DFT results

Task: estimate the r2SCAN result for a film with its surfaces parallel to the (010) planes of NiCo2AgF8 (about 10 Å thick (on the ordered crystal's own axes), with Cl for the outermost F).
Answer: work function Φ 6.58 eV

Task: estimate the optB88-vdW result for the (10-11) surface of RhPt2Al4 (space group R-3m) (10.8 Å film).
Answer: work function Φ 4.28 eV

Task: estimate the LDA result for the (100) facet of Pd3Se2 (space group Cmcm, orthorhombic) (3.6 Å film).
Answer: work function Φ 5.13 eV

Q: What does HSE12s give for a two-dimensional structure of TaHf2S3Te3?
A: The work function Φ is 4.70 eV.

Q: What does HSE03 give for a (111) film of CoPt3 (about 11 Å thick, with Fe for the outermost Co)?
A: The work function Φ is 5.29 eV.

Task: estimate the r2SCAN result for the (110) facet of AgLaMgCa (space group P4mm, tetragonal) (5.3 Å film).
Answer: work function Φ 2.98 eV

Q: What does rSCAN give for a two-dimensional structure of PtNbSe2Te2 (remark: doubtful)?
A: The work function Φ is 4.57 eV.

Task: estimate the r2SCAN result for the (001) facet of IrHf2 (space group I4/mmm, tetragonal) (5.2 Å film) (remark: doubtful).
Answer: work function Φ 3.77 eV

Q: What does HSE06 give for the (100) surface of BaNiGa3 (space group I4mm) (6.6 Å film)?
A: The work function Φ is 3.27 eV.

Q: What does r2SCAN give for the (010) facet of V5Ge (space group Cmmm, orthorhombic) (6.1 Å film)?
A: The work function Φ is 5.04 eV.

Q: What does HSE06 give for the (001) surface of WRu12 (space group Im-3) (10.7 Å film)?
A: The work function Φ is 4.87 eV.

Q: What does r2SCAN+SOC give for the (010) surface of Ca2AgGaN (space group P21/m) (5.4 Å film)?
A: The work function Φ is 2.88 eV.

Q: What does r2SCAN give for a film with its surfaces parallel to the (100) planes of GaCu2Ca2 (about 8 Å thick, with Mg for the outermost Ca)?
A: The work function Φ is 4.16 eV.

Q: What does PBEsol give for the (11-20) surface of Ba2PtSi (space group R3m) (8.6 Å film)?
A: The work function Φ is 2.46 eV.

Q: What does PBEsol give for a film with its surfaces parallel to the (0001) planes of Au3Sb2 (about 8 Å thick, with Ni for the outermost Au)?
A: The work function Φ is 4.41 eV.

Q: What does PBEsol give for the (100) facet of IrLaGe2Si (space group I4mm, tetragonal) (8.8 Å film)?
A: The work function Φ is 4.21 eV.